Relaxed structures from a DFT study of Si substituting for Ti at the Σ3 (112)[1-10] symmetric tilt grain boundary in rock-salt TiN

They can include metastable forms and reference structures, such as a clean host or a free molecule. Learned potentials proposed many of the starting structures, and made any amorphous part.

A periodic cell (N64SiTi63), relaxed in r2SCAN:
128
Lattice="0 8.4644 8.4644 8.4644 0 8.4644 8.4644 8.4644 0" pbc="T T T"
Si -0.001 -0.001 -0.001
Ti 4.232 4.231 0
Ti 6.332 6.333 0
N 8.464 8.463 1.95
Ti 2.131 -0.001 2.131
N 2.116 2.116 2.116
N 4.231 4.231 2.115
N 6.347 6.347 2.117
Ti 6.333 8.463 2.13
Ti 4.232 -0.001 4.232
N 4.231 2.115 4.231
Ti 0 4.231 4.232
N 2.116 4.232 4.232
Ti 4.231 4.232 4.231
N 6.347 4.231 4.231
Ti 8.464 4.231 4.232
N 4.232 6.348 4.231
Ti 6.354 6.353 4.226
N 8.463 6.354 4.23
Ti 10.573 6.352 4.226
Ti 4.231 8.464 4.232
N 6.353 8.463 4.229
N 10.574 8.463 4.23
Ti 6.355 10.574 4.228
N 8.464 10.573 4.229
Ti 10.573 10.575 4.226
Ti 8.465 8.463 4.251
Ti 6.332 -0.001 6.332
N 6.347 2.116 6.347
Ti 8.463 2.13 6.334
N 4.231 4.231 6.348
N 2.116 6.347 6.347
N 6.345 6.344 6.345
Ti 8.464 6.337 6.339
N 10.583 6.345 6.345
Ti 2.13 8.464 6.333
Ti 6.34 8.463 6.339
N 8.464 8.464 6.345
Ti 10.588 8.465 6.338
N 6.345 10.582 6.345
Ti 8.463 10.589 6.339
N 10.583 10.582 6.345
Ti 8.464 14.797 6.334
Ti 6.353 4.226 6.352
N 8.464 4.23 6.354
Ti 10.574 4.225 6.352
Ti 4.226 6.353 6.353
Ti 12.702 6.351 6.353
N 4.23 8.464 6.353
N 12.697 8.463 6.354
Ti 4.228 10.575 6.354
Ti 12.702 10.575 6.353
Ti 6.354 12.701 6.352
N 8.464 12.697 6.354
Ti 10.575 12.7 6.352
N 8.463 1.952 8.464
Ti 4.231 4.231 8.464
N 6.354 4.23 8.464
N 10.574 4.23 8.464
Ti 8.464 4.251 8.463
Ti 2.133 6.333 8.465
Ti 6.337 6.34 8.463
N 8.464 6.344 8.464
Ti 10.589 6.339 8.464
N 4.231 6.353 8.464
N 12.698 6.353 8.463
N 1.947 8.463 8.464
Ti 4.255 8.463 8.464
N 6.346 8.464 8.464
Ti 8.464 8.464 8.464
N 10.582 8.463 8.464
Ti 12.673 8.464 8.463
N 14.981 8.464 8.464
Ti 2.132 10.594 8.464
N 4.23 10.574 8.464
Ti 6.338 10.588 8.463
N 8.464 10.583 8.464
Ti 10.591 10.587 8.464
N 12.697 10.574 8.464
Ti 14.795 10.594 8.463
N 6.354 12.697 8.464
Ti 8.464 12.675 8.465
N 10.573 12.697 8.463
N 8.464 14.975 8.464
Ti 8.464 2.13 10.593
Ti 6.353 4.227 10.575
N 8.463 4.23 10.573
Ti 10.573 4.226 10.575
N 6.345 6.345 10.582
Ti 8.465 6.337 10.589
N 10.583 6.345 10.583
Ti 4.226 6.352 10.575
Ti 12.7 6.352 10.574
N 4.231 8.464 10.574
Ti 6.34 8.462 10.589
N 8.464 8.463 10.582
Ti 10.587 8.464 10.588
N 12.698 8.463 10.574
Ti 4.226 10.576 10.574
N 6.345 10.582 10.583
Ti 8.463 10.59 10.589
N 10.582 10.583 10.583
Ti 12.702 10.574 10.575
N 14.812 10.581 10.581
Ti 6.354 12.702 10.575
N 8.464 12.697 10.574
Ti 10.575 12.701 10.575
N 12.696 12.695 10.58
Ti 8.465 14.797 10.594
N 10.581 14.811 10.581
Ti 6.355 6.352 12.701
N 8.464 6.353 12.698
Ti 10.573 6.353 12.7
N 6.353 8.464 12.698
Ti 8.463 8.463 12.675
N 10.574 8.464 12.698
Ti 6.354 10.575 12.702
N 8.464 10.573 12.698
Ti 10.573 10.575 12.701
N 12.696 10.579 12.696
N 10.58 12.696 12.696
Ti 12.697 12.695 12.696
N 14.812 12.695 12.696
N 12.696 14.812 12.696
N 10.58 10.58 14.811
N 12.696 12.696 14.812
N 14.811 14.811 14.812
N 8.464 8.464 14.978

A periodic cell (N120SiTi119), relaxed in r2SCAN with the first 40 atoms held:
240
Lattice="5.9852 7.3304 0 -5.9852 7.3304 0 0 0 26.7566" pbc="T T T"
Ti -2.244 3.867 0
Ti 0.748 3.867 0
N -5.237 7.582 0
N -2.244 7.582 0
N 0.748 7.582 0
N 3.741 7.582 0
Ti -2.244 11.197 0
Ti 0.748 11.197 0
N -3.741 4.885 1.202
N -0.748 4.885 1.202
N 2.244 4.885 1.202
N -0.748 12.215 1.202
Ti -0.748 1.259 1.251
Ti -3.741 8.589 1.251
Ti -0.748 8.589 1.251
Ti 2.244 8.589 1.251
Ti -2.244 6.134 1.818
Ti 0.748 6.134 1.818
Ti 3.741 6.134 1.818
Ti 0.748 13.464 1.818
N 0.748 2.503 1.904
N -2.244 9.833 1.904
N 0.748 9.833 1.904
N 3.741 9.833 1.904
N 0.748 2.503 24.853
Ti -2.244 6.134 24.939
Ti 0.748 6.134 24.939
Ti 3.741 6.134 24.939
N -2.244 9.833 24.853
N 0.748 9.833 24.853
N 3.741 9.833 24.853
Ti 0.748 13.464 24.939
Ti -0.748 1.259 25.505
Ti -3.741 8.589 25.505
Ti -0.748 8.589 25.505
Ti 2.244 8.589 25.505
N -3.741 4.885 25.555
N -0.748 4.885 25.555
N 2.244 4.885 25.555
N -0.748 12.215 25.555
Ti -0.748 3.674 2.783
Ti 2.246 3.672 2.785
N -3.741 7.315 2.799
N -0.748 7.315 2.799
N 2.245 7.316 2.799
N 5.236 7.317 2.799
Ti -0.747 11.002 2.785
Ti 2.247 11.005 2.782
Ti 0.749 1.228 3.697
N -2.245 4.899 3.661
N 0.748 4.907 3.652
N 3.741 4.908 3.651
Ti -2.245 8.553 3.701
Ti 0.748 8.558 3.698
Ti 3.742 8.561 3.695
N 0.748 12.236 3.652
Ti -3.74 6.127 4.491
Ti -0.75 6.127 4.491
Ti 2.246 6.132 4.493
N -3.741 9.779 4.55
N -0.748 9.779 4.549
Ti -0.749 13.463 4.493
N -0.747 2.444 4.556
N 2.242 9.774 4.556
Ti -2.244 3.643 5.433
Ti 0.748 3.663 5.412
N -5.235 7.323 5.403
N -2.244 7.326 5.407
N 0.746 7.323 5.404
N 3.741 7.324 5.406
Ti -2.244 10.99 5.416
Ti 0.751 10.993 5.413
N -3.74 4.891 6.244
N -0.75 4.891 6.245
N 2.242 4.891 6.241
N -0.747 12.221 6.241
Ti -0.749 1.205 6.279
Ti 2.246 8.536 6.281
Ti -3.746 8.557 6.26
Ti -0.742 8.558 6.259
N 0.746 2.427 7.14
Ti -2.247 6.09 7.121
Ti 0.751 6.09 7.13
Ti 3.739 6.081 7.132
N -2.245 9.756 7.136
N 0.749 9.757 7.141
N 3.74 9.761 7.148
Ti 0.742 13.419 7.13
Ti -0.738 3.662 7.978
Ti 2.245 3.665 7.97
N -3.743 7.32 7.978
N -0.747 7.32 7.978
N 2.251 7.328 7.998
N 5.229 7.329 7.998
Ti -0.75 10.995 7.97
Ti 2.231 10.993 7.977
N -2.245 4.867 8.835
N 0.75 4.871 8.843
N 3.741 4.873 8.836
Ti 3.74 8.584 8.845
N 0.745 12.202 8.843
Ti 0.757 1.194 8.91
Ti -2.244 8.518 8.882
Ti 0.739 8.524 8.91
N -0.756 2.397 9.747
Ti -3.745 6.09 9.687
Ti -0.746 6.09 9.687
Ti 2.228 6.092 9.666
N -3.748 9.739 9.732
N -0.742 9.74 9.732
N 2.252 9.727 9.747
Ti -0.734 13.422 9.666
Ti -2.247 10.908 10.526
Ti -2.246 3.637 10.616
Ti 0.712 3.62 10.575
N -5.245 7.338 10.6
N -2.245 7.339 10.58
N 0.756 7.338 10.599
Ti 0.78 10.95 10.575
N 3.74 7.153 10.827
N -3.741 4.809 11.478
N -0.749 4.809 11.478
N 2.301 4.873 11.481
N -0.806 12.203 11.481
Ti -3.737 8.531 11.571
Ti -0.754 8.53 11.571
Ti -0.728 1.151 11.683
Ti 2.222 8.481 11.683
Si 3.741 5.817 12.085
Ti -2.245 6.065 12.121
Ti 0.696 6.071 12.133
Ti 0.8 13.401 12.133
N 0.755 2.451 12.189
N -2.244 9.789 12.181
N 0.741 9.781 12.189
N 3.74 9.753 12.188
Ti -0.748 3.479 13.385
Ti 2.233 3.471 13.407
N -3.726 7.079 13.365
N -0.764 7.078 13.365
N 2.151 7.182 13.39
N 5.328 7.181 13.39
Ti -0.737 10.801 13.407
Ti 2.245 10.809 13.385
Ti 3.741 6.107 14.508
N 0.756 2.464 14.582
Ti -2.244 6.088 14.628
Ti 0.745 6.086 14.622
N -2.244 9.79 14.583
N 0.74 9.795 14.582
N 3.741 9.797 14.584
Ti 0.751 13.416 14.622
Ti -0.748 1.189 15.152
N 2.249 4.848 15.24
Ti -3.739 8.549 15.213
Ti -0.752 8.549 15.214
Ti 2.243 8.519 15.151
N -0.754 12.178 15.24
N -3.736 4.843 15.283
N -0.754 4.843 15.283
N 3.74 7.36 16.143
Ti -2.247 11.018 16.15
Ti -2.247 3.669 16.159
Ti 0.743 3.673 16.162
N -5.237 7.36 16.171
N -2.245 7.355 16.177
N 0.748 7.36 16.171
Ti 0.749 11.003 16.162
N -0.746 2.437 17.025
Ti 2.257 6.119 17.034
N -3.739 9.767 17.022
N -0.75 9.767 17.022
N 2.241 9.768 17.025
Ti -0.763 13.448 17.033
Ti -3.742 6.114 17.075
Ti -0.749 6.115 17.075
Ti 0.74 1.217 17.868
N -2.245 4.891 17.924
N 0.753 4.895 17.919
N 3.741 4.893 17.908
Ti -2.245 8.545 17.869
Ti 0.755 8.548 17.868
Ti 3.74 8.56 17.861
N 0.743 12.225 17.919
Ti -0.75 3.678 18.79
Ti 2.243 3.676 18.783
N -3.743 7.342 18.775
N -0.746 7.342 18.775
N 2.247 7.338 18.763
N 5.233 7.338 18.763
Ti -0.75 11.006 18.783
Ti 2.243 11.008 18.791
N 0.748 2.445 19.613
Ti -2.246 6.105 19.637
Ti 0.747 6.105 19.632
Ti 3.739 6.106 19.623
N -2.245 9.777 19.615
N 0.748 9.776 19.613
N 3.741 9.771 19.61
Ti 0.745 13.436 19.632
Ti -0.748 1.242 20.491
N -3.742 4.907 20.515
N -0.747 4.906 20.515
N 2.246 4.905 20.509
Ti -3.74 8.572 20.491
Ti -0.747 8.572 20.491
Ti 2.247 8.572 20.491
N -0.75 12.235 20.509
Ti -2.243 3.669 21.332
Ti 0.751 3.672 21.336
N 0.749 7.337 21.35
N 3.741 7.336 21.348
Ti -2.243 11.005 21.339
Ti 0.747 11.002 21.336
N -5.238 7.337 21.35
N -2.244 7.337 21.353
N -0.748 2.457 22.206
N -3.741 9.788 22.206
N -0.749 9.788 22.206
N 2.244 9.787 22.206
Ti -3.741 6.135 22.264
Ti -0.747 6.135 22.264
Ti 2.246 6.135 22.26
Ti -0.749 13.465 22.26
Ti 0.748 1.231 23.058
N -2.245 4.912 23.104
N 0.748 4.913 23.105
N 3.741 4.913 23.105
Ti -2.244 8.562 23.06
Ti 0.749 8.561 23.058
Ti 3.741 8.561 23.06
N 0.748 12.243 23.105
Ti -0.747 3.676 23.972
Ti 2.246 3.676 23.971
N -3.741 7.319 23.957
N -0.748 7.319 23.957
N 2.245 7.319 23.957
N 5.237 7.319 23.957
Ti -0.746 11.006 23.971
Ti 2.246 11.007 23.972

A periodic cell (N120SiTi119), relaxed in r2SCAN with the first 40 atoms held:
240
Lattice="5.9852 7.3304 0 -5.9852 7.3304 0 0 0 26.7566" pbc="T T T"
Ti -2.244 3.867 0
Ti 0.748 3.867 0
N -5.237 7.582 0
N -2.244 7.582 0
N 0.748 7.582 0
N 3.741 7.582 0
Ti -2.244 11.197 0
Ti 0.748 11.197 0
N -3.741 4.885 1.202
N -0.748 4.885 1.202
N 2.244 4.885 1.202
N -0.748 12.215 1.202
Ti -0.748 1.259 1.251
Ti -3.741 8.589 1.251
Ti -0.748 8.589 1.251
Ti 2.244 8.589 1.251
Ti -2.244 6.134 1.818
Ti 0.748 6.134 1.818
Ti 3.741 6.134 1.818
Ti 0.748 13.464 1.818
N 0.748 2.503 1.904
N -2.244 9.833 1.904
N 0.748 9.833 1.904
N 3.741 9.833 1.904
N 0.748 2.503 24.853
Ti -2.244 6.134 24.939
Ti 0.748 6.134 24.939
Ti 3.741 6.134 24.939
N -2.244 9.833 24.853
N 0.748 9.833 24.853
N 3.741 9.833 24.853
Ti 0.748 13.464 24.939
Ti -0.748 1.259 25.505
Ti -3.741 8.589 25.505
Ti -0.748 8.589 25.505
Ti 2.244 8.589 25.505
N -3.741 4.885 25.555
N -0.748 4.885 25.555
N 2.244 4.885 25.555
N -0.748 12.215 25.555
Ti -0.748 3.674 2.786
Ti 2.245 3.675 2.785
N -3.742 7.318 2.799
N -0.747 7.318 2.799
N 2.244 7.314 2.802
N 5.237 7.314 2.801
Ti -0.747 11.005 2.786
Ti 2.246 11.005 2.786
N -2.245 4.911 3.65
N 0.747 4.91 3.65
Ti 0.742 1.228 3.694
N 3.741 4.909 3.652
Ti -2.245 8.559 3.698
Ti 0.754 8.559 3.695
Ti 3.741 8.551 3.696
N 0.749 12.24 3.65
Ti -3.741 6.127 4.491
Ti -0.749 6.127 4.492
Ti 2.243 6.122 4.501
N -3.741 9.783 4.547
N -0.749 9.783 4.547
Ti -0.747 13.453 4.501
N -0.748 2.452 4.552
N 2.244 9.782 4.551
Ti -2.244 3.663 5.408
Ti 0.76 3.668 5.425
N -5.235 7.331 5.404
N -2.245 7.332 5.403
N 0.745 7.331 5.404
N 3.741 7.328 5.414
Ti -2.243 11 5.424
Ti 0.739 10.998 5.426
N -3.739 4.897 6.24
N -0.75 4.897 6.241
N 2.248 4.904 6.249
N -0.752 12.235 6.249
Ti -0.743 1.237 6.271
Ti -3.741 8.572 6.26
Ti -0.746 8.57 6.26
Ti 2.24 8.568 6.272
N 0.75 2.433 7.146
Ti -2.247 6.106 7.125
Ti 0.746 6.102 7.124
Ti 3.739 6.103 7.106
N -2.245 9.764 7.14
N 0.745 9.763 7.145
N 3.74 9.771 7.141
Ti 0.747 13.431 7.123
Ti -0.744 3.668 7.962
Ti 2.233 3.665 7.952
N -3.742 7.338 7.98
N -0.749 7.337 7.981
N 2.244 7.333 7.984
N 5.236 7.333 7.984
Ti -0.741 10.994 7.953
Ti 2.236 10.998 7.962
N -2.245 4.882 8.831
N 0.743 4.879 8.831
N 0.752 12.21 8.83
Ti 0.747 1.199 8.88
Ti -2.245 8.525 8.878
Ti 0.748 8.53 8.88
Ti 3.74 8.537 8.895
N 3.74 4.766 8.999
N -0.742 2.422 9.726
Ti -3.746 6.11 9.689
Ti -0.745 6.11 9.689
Ti 2.221 6.119 9.688
N 2.237 9.752 9.727
Ti -0.726 13.449 9.687
N -3.65 9.833 9.768
N -0.839 9.832 9.768
Ti -2.247 3.654 10.593
Ti 0.73 3.654 10.591
N -2.245 7.349 10.582
N 3.74 7.343 10.575
N -5.228 7.353 10.582
N 0.738 7.352 10.582
Si -2.246 10.958 10.588
Ti 0.762 10.984 10.592
N 2.327 4.768 11.396
N -0.833 12.098 11.396
N -3.748 4.825 11.472
N -0.743 4.825 11.472
Ti -0.745 1.188 11.555
Ti -3.756 8.507 11.577
Ti -0.735 8.507 11.577
Ti 2.239 8.518 11.555
Ti -2.245 6.061 12.123
Ti 0.749 6.069 12.125
Ti 3.74 6.077 12.115
N -2.245 9.911 12.053
Ti 0.745 13.399 12.124
N 0.749 2.447 12.175
N 0.747 9.778 12.175
N 3.741 9.772 12.172
Ti -0.747 3.462 13.374
Ti 2.243 3.474 13.374
N -3.748 7.094 13.36
N -0.743 7.094 13.36
N 2.247 7.054 13.356
N 5.234 7.054 13.356
Ti -0.748 10.805 13.374
Ti 2.243 10.792 13.374
N -2.245 9.769 14.537
N 0.746 2.446 14.574
Ti -2.245 6.062 14.622
Ti 0.753 6.065 14.618
Ti 3.741 6.072 14.62
N 0.75 9.776 14.574
N 3.741 9.775 14.576
Ti 0.743 13.396 14.618
Ti -0.749 1.203 15.208
Ti -3.74 8.522 15.168
Ti -0.751 8.521 15.167
Ti 2.242 8.533 15.208
N -3.743 4.828 15.277
N -0.748 4.828 15.277
N 2.246 4.824 15.279
N -0.751 12.155 15.279
Ti -2.247 10.98 16.143
Ti -2.247 3.658 16.156
Ti 0.746 3.654 16.156
N -5.237 7.342 16.168
N -2.245 7.343 16.164
N 0.746 7.342 16.168
N 3.74 7.341 16.17
Ti 0.745 10.985 16.156
N -0.749 2.418 17.021
N -3.74 9.748 17.016
N -0.751 9.748 17.016
N 2.244 9.748 17.021
Ti -3.744 6.104 17.065
Ti -0.748 6.104 17.065
Ti 2.245 6.099 17.067
Ti -0.751 13.43 17.067
Ti 0.751 1.199 17.864
N -2.245 4.878 17.92
N 0.748 4.877 17.92
N 3.74 4.874 17.918
Ti -2.245 8.532 17.858
Ti 0.744 8.529 17.864
Ti 3.74 8.527 17.866
N 0.747 12.208 17.92
Ti -0.749 3.661 18.787
Ti 2.244 3.664 18.786
N -3.741 7.33 18.773
N -0.75 7.329 18.773
N 2.243 7.328 18.775
N 5.237 7.328 18.775
Ti -0.751 10.994 18.786
Ti 2.242 10.991 18.787
N 0.749 2.433 19.613
Ti -2.246 6.095 19.632
Ti 0.746 6.094 19.633
Ti 3.739 6.094 19.635
N -2.245 9.763 19.612
N 0.747 9.763 19.613
N 3.74 9.764 19.615
Ti 0.746 13.424 19.633
Ti -0.747 1.234 20.492
N -3.741 4.894 20.511
N -0.749 4.895 20.511
N 2.244 4.895 20.512
Ti -3.74 8.564 20.49
Ti -0.747 8.564 20.49
Ti 2.245 8.564 20.492
N -0.748 12.225 20.512
Ti -2.244 3.665 21.34
Ti 0.749 3.664 21.339
Ti -2.244 10.995 21.338
Ti 0.749 10.995 21.339
N -5.237 7.329 21.351
N -2.245 7.329 21.351
N 0.748 7.329 21.351
N 3.741 7.329 21.351
N -0.748 2.451 22.206
N -3.741 9.781 22.206
N -0.748 9.781 22.206
N 2.244 9.781 22.206
Ti -3.74 6.128 22.263
Ti -0.748 6.128 22.263
Ti 2.244 6.127 22.262
Ti -0.748 13.457 22.262
Ti 0.749 1.227 23.058
N -2.245 4.909 23.106
N 0.748 4.909 23.106
N 3.741 4.909 23.106
Ti -2.244 8.557 23.058
Ti 0.749 8.557 23.058
Ti 3.742 8.557 23.058
N 0.748 12.239 23.106
Ti -0.746 3.674 23.971
Ti 2.246 3.674 23.972
N -3.741 7.317 23.958
N -0.748 7.317 23.957
N 2.244 7.317 23.958
N 5.237 7.317 23.957
Ti -0.747 11.004 23.972
Ti 2.246 11.004 23.971

A periodic cell (N120SiTi119), relaxed in r2SCAN with the first 40 atoms held:
240
Lattice="5.9852 7.3304 0 -5.9852 7.3304 0 0 0 26.7566" pbc="T T T"
Ti -2.244 3.867 0
Ti 0.748 3.867 0
N -5.237 7.582 0
N -2.244 7.582 0
N 0.748 7.582 0
N 3.741 7.582 0
Ti -2.244 11.197 0
Ti 0.748 11.197 0
N -3.741 4.885 1.202
N -0.748 4.885 1.202
N 2.244 4.885 1.202
N -0.748 12.215 1.202
Ti -0.748 1.259 1.251
Ti -3.741 8.589 1.251
Ti -0.748 8.589 1.251
Ti 2.244 8.589 1.251
Ti -2.244 6.134 1.818
Ti 0.748 6.134 1.818
Ti 3.741 6.134 1.818
Ti 0.748 13.464 1.818
N 0.748 2.503 1.904
N -2.244 9.833 1.904
N 0.748 9.833 1.904
N 3.741 9.833 1.904
N 0.748 2.503 24.853
Ti -2.244 6.134 24.939
Ti 0.748 6.134 24.939
Ti 3.741 6.134 24.939
N -2.244 9.833 24.853
N 0.748 9.833 24.853
N 3.741 9.833 24.853
Ti 0.748 13.464 24.939
Ti -0.748 1.259 25.505
Ti -3.741 8.589 25.505
Ti -0.748 8.589 25.505
Ti 2.244 8.589 25.505
N -3.741 4.885 25.555
N -0.748 4.885 25.555
N 2.244 4.885 25.555
N -0.748 12.215 25.555
Ti -0.748 3.672 2.784
Ti 2.244 3.672 2.783
N -3.742 7.314 2.796
N -0.748 7.313 2.799
N 2.242 7.314 2.798
N 5.236 7.315 2.795
Ti -0.748 11.002 2.781
Ti 2.246 11.003 2.781
N -2.245 4.903 3.65
N 0.747 4.904 3.65
N 3.738 4.906 3.646
N 0.748 12.234 3.647
Ti 0.747 1.223 3.697
Ti -2.246 8.552 3.696
Ti 0.748 8.552 3.696
Ti 3.741 8.55 3.701
N -0.75 2.445 4.549
Ti -3.741 6.122 4.485
Ti -0.749 6.119 4.493
Ti 2.241 6.123 4.491
N -3.742 9.773 4.546
N -0.75 9.772 4.544
N 2.242 9.77 4.549
Ti -0.749 13.452 4.491
Ti -2.249 3.651 5.415
Ti 0.75 3.655 5.417
N -5.241 7.32 5.399
N -2.247 7.317 5.401
N 0.747 7.316 5.405
N 3.738 7.321 5.402
Ti -2.247 10.987 5.402
Ti 0.747 10.983 5.405
N -3.742 4.881 6.236
N -0.748 4.883 6.244
N 2.239 4.884 6.245
N -0.755 12.223 6.219
Ti -0.751 1.223 6.261
Ti -3.744 8.547 6.256
Ti -0.75 8.549 6.26
Ti 2.237 8.542 6.271
N 0.747 2.415 7.138
Ti -2.246 6.078 7.119
Ti 0.746 6.089 7.139
Ti 3.73 6.085 7.105
N 3.743 9.745 7.141
N -2.251 9.754 7.125
N 0.741 9.752 7.131
Ti 0.747 13.407 7.106
Ti -0.753 11.001 7.943
Ti 2.239 3.643 7.973
Ti -0.738 3.655 7.974
N -3.744 7.309 7.972
N -0.751 7.311 7.98
N 2.23 7.312 8.001
N 5.232 7.311 7.978
Ti 2.246 10.963 7.958
N -2.25 4.85 8.827
N 0.751 4.857 8.84
N 3.738 4.854 8.837
N 0.732 12.181 8.816
Ti 0.755 1.183 8.889
Ti -2.236 8.499 8.882
Ti 0.697 8.546 8.904
Ti 3.722 8.511 8.892
Ti -3.772 6.045 9.648
N -0.744 9.79 9.604
N -0.743 2.39 9.729
Ti 2.271 6.039 9.678
Ti -0.764 6.085 9.689
N -3.725 9.717 9.729
N 2.242 9.719 9.731
Ti -0.76 13.418 9.69
N -2.291 7.255 10.53
Ti -2.241 3.62 10.586
Ti 0.767 3.612 10.606
N -5.227 7.31 10.573
N 3.742 7.313 10.579
Ti -2.192 10.883 10.607
Ti 0.744 10.939 10.57
N 0.521 7.484 10.752
N 2.285 4.737 11.501
N -3.75 4.781 11.463
N -0.742 4.799 11.476
Ti -3.714 8.462 11.534
N -0.738 12.111 11.475
Ti -0.735 1.149 11.579
Ti 2.317 8.482 11.575
Si -0.534 8.458 12.041
Ti -2.271 6.019 12.083
Ti 0.803 5.983 12.104
Ti 3.745 6.023 12.116
N -1.97 9.526 12.063
Ti 0.756 13.366 12.114
N 0.783 2.403 12.178
N 0.724 9.704 12.178
N 3.751 9.75 12.184
N -3.724 7.061 13.336
N 2.271 7.068 13.345
N -0.708 7.193 13.293
Ti -0.746 3.464 13.363
Ti 2.213 3.479 13.427
N 5.251 7.077 13.351
Ti -0.737 10.844 13.425
Ti 2.246 10.779 13.409
N 0.75 2.475 14.582
Ti -2.258 6.104 14.608
Ti 0.775 6.095 14.608
Ti 3.751 6.109 14.617
N -2.245 9.825 14.554
N 0.755 9.812 14.595
N 3.745 9.803 14.584
Ti 0.76 13.435 14.616
Ti -0.741 1.236 15.22
Ti -3.726 8.574 15.223
Ti 2.245 8.565 15.242
N -3.728 4.861 15.277
N -0.745 4.877 15.263
N 2.246 4.859 15.276
Ti -0.745 8.601 15.275
N -0.741 12.188 15.278
Ti -2.232 3.697 16.158
Ti 0.739 3.695 16.163
N -5.232 7.368 16.172
N -2.239 7.372 16.171
N 0.753 7.37 16.175
N 3.749 7.366 16.176
Ti -2.253 11.027 16.162
Ti 0.765 11.033 16.169
N -0.744 2.444 17.026
N -3.737 9.776 17.024
N -0.745 9.782 17.032
N 2.252 9.776 17.031
Ti -3.731 6.13 17.066
Ti -0.742 6.137 17.066
Ti 2.245 6.126 17.066
Ti -0.745 13.455 17.073
Ti 0.753 1.222 17.871
N -2.238 4.903 17.922
N 0.751 4.902 17.923
N 3.744 4.902 17.925
Ti -2.245 8.547 17.878
Ti 0.755 8.548 17.881
Ti 3.748 8.552 17.874
N 0.755 12.233 17.927
Ti -0.746 3.683 18.79
Ti 2.248 3.682 18.79
N -3.738 7.349 18.78
N -0.745 7.349 18.78
N 2.249 7.348 18.78
N 5.242 7.349 18.779
Ti -0.747 11.009 18.786
Ti 2.247 11.01 18.791
N 0.751 2.452 19.618
Ti -2.241 6.113 19.638
Ti 0.749 6.112 19.639
Ti 3.742 6.113 19.639
N -2.242 9.781 19.62
N 0.752 9.782 19.621
N 3.745 9.782 19.62
Ti 0.751 13.443 19.638
Ti -0.743 1.248 20.495
N -3.737 4.909 20.515
N -0.745 4.909 20.515
N 2.247 4.908 20.515
Ti -3.738 8.58 20.499
Ti -0.743 8.58 20.497
Ti 2.251 8.58 20.5
N -0.745 12.238 20.513
Ti -2.24 3.678 21.343
Ti 0.752 3.677 21.343
Ti -2.241 11.008 21.344
Ti 0.752 11.008 21.344
N -5.234 7.341 21.355
N -2.242 7.341 21.355
N 0.751 7.341 21.355
N 3.744 7.341 21.355
N -0.746 2.461 22.209
N -3.739 9.792 22.209
N -0.746 9.792 22.209
N 2.247 9.792 22.209
Ti -3.739 6.137 22.265
Ti -0.746 6.136 22.265
Ti 2.246 6.136 22.264
Ti -0.746 13.468 22.264
Ti 0.751 1.235 23.06
N -2.243 4.916 23.109
N 0.75 4.916 23.108
N 3.742 4.917 23.109
Ti -2.242 8.565 23.06
Ti 0.75 8.565 23.059
Ti 3.743 8.565 23.059
N 0.749 12.247 23.109
Ti -0.746 3.677 23.973
Ti 2.247 3.677 23.972
N -3.74 7.321 23.959
N -0.747 7.32 23.959
N 2.246 7.321 23.959
N 5.238 7.321 23.959
Ti -0.746 11.007 23.972
Ti 2.247 11.007 23.971
